First-principles data

PET-OMat-S (machine-learned potential) gives tetragonal WMn$_{2}$Ga (P4/mmm, tetragonal) an arithmetic mean of the Voigt and Reuss shear moduli of 95.21 GPa, an E$_{Hill}$ of 249.9 GPa, an elastic stiffness constant C$_{11}$ of 335.5 GPa, an elastic stiffness constant C$_{12}$ of 145.0 GPa, an elastic stiffness constant C$_{13}$ of 171.8 GPa and an elastic stiffness constant C$_{33}$ of 350.4 GPa.
rev-vdW-DF2 predicts that Rh on the Hf site in monoclinic HfSe$_{3}$ (P2$_{1}$/m, monoclinic) (substitution level 1/8) (remark: doubtful: it includes the strain energy of another functional's geometry) has a substitutional energy of 4.6 eV.